First-principles data

compound; case; method; remark; result
a-HfO2 (6.7 OH/nm²) with 5.0 HF/nm² adsorbed; 1.20 nm² cell; r²SCAN+rVV10; "a rebuilt layer, which a real surface needn't reach; one patch of a glass that a learned potential made"; "Bader charge state (average net charge) of newly added H attached to 1 O 0.64 e; average H–O bond length of added H bonded to 1 O 0.978 Å"
hydroxylated α-quartz SiO2(0001) with 9.7 geminal silanols per nm², after adsorption of 4.2 HF per nm²; 1.44 nm² cell; r²SCAN+rVV10; a rebuilt layer, which a real surface needn't reach; "Bader charge state (average net charge) of newly added F attached to 1 Si -0.87 e; average F–Si bond length of added F bonded to 1 Si 1.586 Å"
F/diamond(100), coverage 4.0 F nm⁻², adsorbed on the clean 2×1 reconstruction with symmetric dimers; 1.01 nm² cell; r²SCAN+rVV10; r2SCAN+rVV10's magnetism here may be an artefact; "Bader charge state (average net charge) of newly added F attached to 1 C -0.67 e; average F–C bond length of added F bonded to 1 C 1.363 Å"
rearranged form of bare β-Si3N4(0001), after replacing 2 N by 3 O at 2.7 places per nm²; 1.50 nm² cell; r²SCAN+rVV10; a rebuilt layer, which a real surface needn't reach; "Bader charge state (average net charge) of newly added O attached to 2 Si -1.67 e; average O–Si bond length of added O bonded to 2 Si 1.649 Å"
initially clean Si(100)-p(2×2) with buckled dimers after adsorption of 1.7 HBr molecules per nm²; 1.18 nm² cell; r²SCAN+rVV10; -; "Bader charge state (average net charge) of newly added Br attached to 1 Si -0.70 e; average Br–Si bond length of added Br bonded to 1 Si 2.245 Å"
HBr/m-ZrO2(-111) at a coverage of 6.8 HBr per nm², starting from the clean surface; 1.33 nm² cell; r²SCAN+rVV10; a rebuilt layer, which a real surface needn't reach; "Bader charge state (average net charge) of newly added Br attached to 1 Zr -0.63 e; average Br–Zr bond length of added Br bonded to 1 Zr 2.751 Å"
GaN(0001), with OH on three in four of the top Ga atoms and H2O on the rest, after replacing 5.7 OH per nm² by Br; 1.05 nm² cell; r²SCAN+rVV10; "a rebuilt layer, which a real surface needn't reach; the polar slab has an unscreened field; the starting surface has a lower form"; "Bader charge state (average net charge) of newly added Br attached to 1 Ga -0.54 e; average Br–Ga bond length of added Br bonded to 1 Ga 2.331 Å"
bare Ir(111) following nitrogen adsorption, 15.7 × 10¹⁴ cm⁻² N added; 0.76 nm² cell; r²SCAN+rVV10; a rebuilt layer, which a real surface needn't reach; "Bader charge state (average net charge) of newly added N attached to 3 Ir -0.76 e; average N–Ir bond length of added N bonded to 3 Ir 1.940 Å"
initially bare anatase TiO2(101) surface at an adsorbed HF coverage of 5.2 nm⁻²; 1.16 nm² cell; r²SCAN+rVV10; -; "Bader charge state (average net charge) of newly added H attached to 1 O 0.63 e; average H–O bond length of added H bonded to 1 O 0.962 Å"
bare Al(111) following oxygen adsorption, 14.5 × 10¹⁴ cm⁻² O added; 0.83 nm² cell; r²SCAN+rVV10; -; "Bader charge averaged over added oxygen atoms that occupy fcc hollow sites and bind 3 Al each -1.78 e; average distance between an added O atom in an fcc hollow and its 3 bonded Al neighbors 1.780 Å"
initially bare TiN(100), after adsorbing 2.8 Br per nm²; 0.71 nm² cell; r²SCAN+rVV10; -; "Bader charge state (average net charge) of newly added Br attached to 1 Ti -0.62 e; average Br–Ti bond length of added Br bonded to 1 Ti 2.465 Å"
initially pristine wurtzite-phase ZnO (10-10) after 1 O → 2 Cl exchange at 6.0 O per nm²; 1.34 nm² cell; r²SCAN+rVV10; -; "Bader charge state (average net charge) of newly added Cl attached to 2 Zn -0.60 e; average Cl–Zn bond length of added Cl bonded to 2 Zn 2.293 Å"
initially clean Ge(100)-p(2×2) with buckled dimers after adsorption of 0.8 O atoms per nm²; 1.28 nm² cell; r²SCAN+rVV10; a rebuilt layer, which a real surface needn't reach; "Bader charge state (average net charge) of newly added O attached to 2 Ge -1.25 e; average O–Ge bond length of added O bonded to 2 Ge 1.794 Å"
RuAl(110) slab, initially bare, with Br surface coverage of 4.0 atoms per square nanometre; 1.00 nm² cell; r²SCAN+rVV10; r2SCAN+rVV10's magnetism here may be an artefact; "mean Bader charge (added Br bonded to 1 Al and 2 Ru) -0.54 e; mean Br-Ru bond length (added Br bonded to 1 Al and 2 Ru) 2.613 Å; mean Br-Al bond length (added Br bonded to 1 Al and 2 Ru) 2.600 Å"
bare Cu(111) following fluorine adsorption, 4.6 × 10¹⁴ cm⁻² F added; 0.66 nm² cell; r²SCAN+rVV10; -; "Bader charge averaged over added fluorine atoms that occupy fcc hollow sites and bind 3 Cu each -0.71 e; average distance between an added F atom in an fcc hollow and its 3 bonded Cu neighbors 2.048 Å"
H-terminated Si0.5Ge0.5(100)-(2×1) (one H per dimer atom) after adsorption of 0.8 O atoms/nm²; 1.23 nm² cell; r²SCAN+rVV10; "a rebuilt layer, which a real surface needn't reach; one random arrangement of the alloy"; "Bader charge state (average net charge) of newly added O attached to 2 Si -1.70 e; average O–Si bond length of added O bonded to 2 Si 1.647 Å"
hydroxylated rutile SnO2(110), with 4.7 terminal OH and 4.7 bridging OH per nm², after adsorbing 1.6 HCl per nm²; 1.29 nm² cell; r²SCAN+rVV10; sensitive to the slab's thickness; "Bader charge state (average net charge) of newly added H attached to 1 O 0.66 e; average H–O bond length of added H bonded to 1 O 1.050 Å"
bare Mo(100) following sulfur adsorption, 5.1 × 10¹⁴ cm⁻² S added; 0.79 nm² cell; r²SCAN+rVV10; r2SCAN+rVV10's magnetism here may be an artefact; "Bader charge state (average net charge) of newly added S attached to 5 Mo -1.08 e; average S–Mo bond length of added S bonded to 5 Mo 2.491 Å"
bare Pt(111) following hydrogen adsorption, 11.2 × 10¹⁴ cm⁻² H added; 0.80 nm² cell; r²SCAN+rVV10; r2SCAN+rVV10's magnetism here may be an artefact; "Bader charge averaged over added hydrogen atoms that occupy fcc hollow sites and bind 3 Pt each -0.04 e; average distance between an added H atom in an fcc hollow and its 3 bonded Pt neighbors 1.845 Å"
otherwise bare In2O3(111) slab in the bixbyite structure carrying 5.1 adsorbed HBr per nm²; 1.78 nm² cell; r²SCAN+rVV10; a rebuilt layer, which a real surface needn't reach; "Bader charge state (average net charge) of newly added H attached to 1 O 0.61 e; average H–O bond length of added H bonded to 1 O 0.982 Å"
surface formed by adsorbing 14.2 H per nm² on clean NiSi(010) (Miller indices in the Pnma cell whose shortest axis is b); 1.13 nm² cell; r²SCAN+rVV10; "a rebuilt layer, which a real surface needn't reach; the starting surface has a lower form"; "Bader charge state (average net charge) of newly added H attached to 1 Si -0.67 e; average H–Si bond length of added H bonded to 1 Si 1.486 Å"
InP(110) slab, initially bare, with H surface coverage of 4.1 atoms per square nanometre; 1.47 nm² cell; r²SCAN+rVV10; -; "Bader charge state (average net charge) of newly added H attached to 1 P -0.50 e; average H–P bond length of added H bonded to 1 P 1.417 Å"
a rearranged form of bare β-Ga2O3(010), after adsorbing 2.9 H per nm²; 1.37 nm² cell; r²SCAN+rVV10; a rebuilt layer, which a real surface needn't reach; "Bader charge state (average net charge) of newly added H attached to 1 Ga -0.30 e; average H–Ga bond length of added H bonded to 1 Ga 1.522 Å"
surface formed by adsorbing HF on bare MgO(100) at an areal density of 11.4 nm⁻²; 1.41 nm² cell; r²SCAN+rVV10; a rebuilt layer, which a real surface needn't reach; "Bader charge state (average net charge) of newly added H attached to 1 O 0.60 e; average H–O bond length of added H bonded to 1 O 0.965 Å"
initially bare a-Al2O3 with 14.4 HCl adsorbed per nm²; 1.11 nm² cell; r²SCAN+rVV10; "a rebuilt layer, which a real surface needn't reach; one patch of a glass that a learned potential made"; "Bader charge state (average net charge) of newly added H attached to 1 O 0.64 e; average H–O bond length of added H bonded to 1 O 0.983 Å"
bare Ag(111) following chlorine adsorption, 6.9 × 10¹⁴ cm⁻² Cl added; 0.86 nm² cell; r²SCAN+rVV10; -; "Bader charge state (average net charge) of newly added Cl attached to 2 Ag -0.48 e; average Cl–Ag bond length of added Cl bonded to 2 Ag 2.501 Å"
initially bare Ni(100), after adsorbing 4.2 H per nm²; 0.96 nm² cell; r²SCAN+rVV10; a rebuilt layer, which a real surface needn't reach; "Bader charge state (average net charge) of newly added H attached to 3 Ni -0.30 e; average H–Ni bond length of added H bonded to 3 Ni 1.706 Å"